Computed values

| Compound | System | Functional | Remark | Reorganization energy in charge state 0, from the optimized geometry of charge state -1 [eV] | SHR in charge state 0, from the geometry of charge state -1 | Energy of the effective phonon mode at charge 0, 1D configuration coordinate for the 0/-1 transition [meV] | Reorganization energy in charge state -1, from the optimized geometry of charge state 0 [eV] | SHR in charge state -1, from the geometry of charge state 0 | Energy of the effective phonon mode at charge -1, 1D configuration coordinate for the 0/-1 transition [meV] |
|---|---|---|---|---|---|---|---|---|---|
| ferroelectric orthorhombic HfO₂ | interstitial H atom, overall spin moment 1 μB when the defect charge is 0, 0 μB when it is -1, metastable arrangement when it is 0 | HISS | one charge is never the lowest (negative U); such values missed their lab check | 2.03 | 68 | 27 | 2.59 | 76 | 32 |